Simulation summary

[DFT-HSE06] 4H-carborundum, chlorine atom occupying a carbon lattice site complexed with an aluminum atom occupying a silicon lattice site, 4H polytype, charge +1, spin 1/2, on the hexagonal site of C and the hexagonal site of Si, about Cs symmetry, nucleus: Si with 4 C at 1.88 to 1.90 Å and 1 Si at 2.62 Å, 2.62 Å from the atom with the most spin, mean of 2 alike: spin-up minus spin-down electron count in the atom's Voronoi cell = 0.051 electrons, s-projected spin magnetization within the atom's PAW sphere = 0.003 electrons, p-orbital spin population in the atom's PAW sphere = 0.002 electrons, Nd↑ − Nd↓ in the atom's PAW sphere = 0.013 electrons
[DD-PBE0 on HSE06 geometries] monoclinic HfO2 in P21/c, Ba on Hf's site next to a vacancy of O, charge +1, spin 1/2, on the O site with 3 Hf at a mean 2.08 Å, about C1 symmetry, nucleus: Hf with 7 O at 2.06 to 2.25 Å, 3.39 Å from the atom with the most spin (remark: this charge is never the stable one): spin-up minus spin-down electron count in the atom's Voronoi cell = -0.002 electrons
[r2SCAN on HSE06 geometries] HfZrO4 in Pc, Sr on Hf's site next to W on Hf's site, polar orthorhombic phase, Hf and Zr in alternate (001) planes, charge -2, spin 1, about C1 symmetry, nucleus: W with 7 O at 2.00 to 2.20 Å, part of the defect and with the most spin: spin-up minus spin-down electron count in the atom's Voronoi cell = 1.457 electrons